DFT results

Calculations on Ti2NbSe3Te3 (P3m1, #156) (using the Hf2NbSe3Te3 cell parameters) with v2-sregTM yield a computed bandgap of 0.00 eV.
With N12-SX, we obtain for SrMg6Al2 (P4/mmm) (-0.75% biaxial strain in the (001) plane) a computed bandgap of 0.00 eV.
With PBEsol+DMFT, we obtain for Mo3RhPt2 (P3m1) a computed bandgap of 0.00 eV.
Calculations on CaInCuS3 (Cmcm, #63) with BEEF-vdW yield a computed bandgap of 0.71 eV.
Calculations on AgGaS2 (P3m1, #156) (using the AgAlS2 cell parameters) with B3LYP yield a computed bandgap of 2.03 eV. Measurements on unstrained AgGaS2 (chalcopyrite, I-42d) find a band gap of 2.7 eV (298 K).
With HSE06 hybrid DFT, we obtain for Sr2VSe4 (I4/mmm, #139) a computed bandgap of 0.00 eV.
With vdW-DF-cx, we obtain for Ru3Co2Rh3 (Pmm2, #25) a computed bandgap of 0.00 eV.
With B3LYP, we obtain for CdHgS2 (Cm, #8) a computed bandgap of 1.41 eV.
With DFT-LDA, we obtain for CsCo2Se2 (I4/mmm, #139) a computed bandgap of 0.00 eV.
Calculations on PbCr2O5 (P21/m) with HSE06 hybrid DFT (remark: not the ground state) yield a computed bandgap of 2.46 eV.
With r2SCAN+rVV10, we obtain for Ga2Al2NP3 (P3m1) a computed bandgap of 0.55 eV.
Calculations on CSe2 (Pbcn, #60) (6 GPa) with GW (G₀W₀@PBEsol) yield a computed bandgap of 1.83 eV.
Calculations on CuAlF6 (P-3, #147) (-2.4% biaxial strain parallel to (0001)) with SCAN+rVV10 yield a computed bandgap of 0.00 eV.
With r2SCAN meta-GGA, we obtain for InAl3N2As2 (Cm) (at 1.5 GPa) a computed bandgap of 0.00 eV.
With HSE06 hybrid DFT, we obtain for SrPdPt2O6 (Cmmm) a computed bandgap of 1.58 eV.
Calculations on Ag12In3Bi (Im-3m, #229) (uniaxial strain ∥ [001]: -3.6%, transverse dimensions constant) with BLYP yield a computed bandgap of 0.00 eV.
Calculations on PbZrO3 (Amm2) (+0.75% uniaxial strain along [001]) with GGA-PBEsol yield a computed bandgap of 2.60 eV.
With HSE06 hybrid DFT, we obtain for CsCd4Bi3 (P4/mmm, #123) (uniaxial strain ∥ [110]: +2.4%, transverse dimensions constant) a computed bandgap of 0.00 eV.
Calculations on L10 PtFe (P4/mmm) with optB88-vdW (remark: not the ground state) yield a computed bandgap of 0.00 eV.
Calculations on Ga5Sb2AsS3 (Pmm2) with HSE06 hybrid DFT yield a computed bandgap of 0.93 eV.
With LAK, we obtain for CaPt2GaPb (P4/nmm, #129) a computed bandgap of 0.00 eV.
With SCAN, we obtain for Ga2Al2BSb5 (R3m, #160) a computed bandgap of 0.00 eV.
Calculations on C3H3N7O3 (P-1) (+0.8% biaxial strain in the (100) plane) with CAM-B3LYP yield a computed bandgap of 7.50 eV.
Calculations on BaPd2Sb2 (I4/mmm, #139) (uniaxial strain ∥ [100]: +3.6%, transverse dimensions constant) with HSE06 hybrid DFT yield a computed bandgap of 0.00 eV.
With DFT-LDA, we obtain for Ga2Al4AsBi5 (P3m1, #156) (+2% biaxial strain parallel to (11-20)) a computed bandgap of 0.00 eV.
Calculations on Nb2TaIrO8 (Imm2, #44) with HSE06 hybrid DFT yield a computed bandgap of 0.00 eV.
Calculations on La4NiO8 (Cmmm, #65) with r2SCAN meta-GGA yield a computed bandgap of 0.96 eV.
With HSE06 hybrid DFT, we obtain for MgCu2HfSe4 (I-4, #82) a computed bandgap of 2.56 eV.
Calculations on AgCu2 (Cmcm, #63) (shear strain of +1.5% between the [100] and [010] directions) with AM05 yield a computed bandgap of 0.00 eV.
Calculations on SnH2Br2 (C2/c, #15) with r2SCANh yield a computed bandgap of 4.70 eV.
Calculations on Cs2AuAs (Cmcm, #63) with evGW0@r2SCAN yield a computed bandgap of 1.65 eV.
With HISS, we obtain for LiCa5Zn5Sn (Imm2, #44) a computed bandgap of 0.00 eV.